1. LiPdH₂ [P6₃/mmc]: r2SCAN meta-GGA magnetic moment 0.00 μB/atom